Computed values

GGA-PBE run on Cs2RbSn3Br9 (P-3m1, no. 164) (remark: doubtful: the cell and its end members may not have kept one structure) finished: mixing energy relative to CsSnBr3 and RbSnBr3 in the Pm-3m structure = -0.002 meV per atom